Simulation summary

Calculations on Ni₃RuGe₂Si₂ (Amm2) with LDA (remark: doubtful: it includes the strain energy of another functional's geometry) yield an energy of formation of -0.4 eV/atom.

With SG4, we obtain for AgCuAuSn (Pmmm) a lowest optical phonon at the zone centre (negative if imaginary) of 57.95 cm⁻¹.

With r²SCAN, we obtain for Pb₄SnS₂Te₃ (I4mm) (biaxial ε∥ = -1.6%, (001) plane) a volume of 31 Å³/atom.

Calculations on Mo₉Ta₂ (C2/m) with EAM (force field) yield a bulk modulus of 249 GPa.

Calculations on ordered Cd₀.₅Zn₀.₅Pd (Fm3̄m) with LDA (remark: without LO-TO splitting) yield a top optical phonon of 203 cm-1.

With GGA-PBEsol, we obtain for AlNiPdHf (P6̄m2) a volume of 15 Å³/atom.

Calculations on GaEr₃O (Pm3̄m) with MACE-MPA-0 (machine-learned potential) yield a bulk modulus of 88 GPa.

Calculations on TlSeS (P2₁/c) with HSE yield a theoretical band gap of 1.4 eV.

Calculations on Ni₂S₃ (R3̄) with GGA-PBEsol yield an energy of formation of -0.4 eV/atom.

With r²SCAN, we obtain for VSr₂GeO₆ (Fm3̄m) ([001]–[110] shear strain: +2.25%) a net moment of 0.1 μB/atom.

With r²SCAN, we obtain for InCaF₆ (Fm3̄m) (biaxial ε∥ = -1.5%, (001) plane) a volume of 20 Å³/atom.

Calculations on Ru2Mo2Si3Ge (P4mm) with PET-OMat-S (machine-learned potential) yield a bulk modulus of 209 GPa.

Calculations on Ni₄PtFe (Cmmm) with SevenNet-0 (machine-learned potential) yield a bulk modulus of 194 GPa.

With MACE-MPA-0 (machine-learned potential), we obtain for GaNi₂Cr (P4/mmm) a bulk modulus of 148 GPa.

With MACE-MPA-0 (machine-learned potential), we obtain for Fe2Au5Si (Pbam) (remark: not the ground state; doubtful: it relaxed to a cell whose proportions differ from the given one's by over 8%) an energy of formation of 0.2 eV/atom.

With mBJ, we obtain for ZnCd₂SSe₂ (Cmc2₁) (uniaxial strain ∥ [100]: +2.4%) a mean electron mass of 0.20 m_e.

With PBEsol+DMFT, we obtain for TiZrHf₆P₂ (P4/mmm) a largest lasting moment of a d shell in the paramagnet of 0.477 μB, a largest instantaneous moment of a d shell of 1.688 μB and a mass enhancement of the quasiparticles of 1.127.

Calculations on In3Al5As3Sb5 (R3m) with PET-OMat-S (machine-learned potential) yield a lowest optical phonon at the zone centre (negative if imaginary) of 21.63 cm⁻¹.

Calculations on TiSTe (P2/m) with r²SCAN+SOC yield a density of states within about 0.2 eV of the Fermi level of 0.284 states/eV per atom.

With r²SCAN, we obtain for La4SeS4 (C2/m) a density of states within about 0.2 eV of the Fermi level of 0.474 states/eV per atom.

Calculations on PtVTiS₆ (Cm) with PBEsol+SOC yield a net moment of 0.1 μB/atom.

Calculations on Pd₆Te (R3̄m) with GGA-PBEsol yield a lowest optical phonon at the zone centre (negative if imaginary) of 77.26 cm⁻¹, a reflectance at 589 nm of 61.04 %, a refractive index at 589 nm of 2.416, an extinction coefficient at 589 nm of 3.624, a refractive index at 193 nm of 1.531 and an extinction coefficient at 193 nm of 1.742.

With r²SCAN0, we obtain for CO2 (Pbcn) (at 3 GPa) a theoretical smallest direct gap of 9.641 eV.

Calculations on InNa₅F₈ (I4̄) with WC yield a mean electron mass of 0.60 m_e.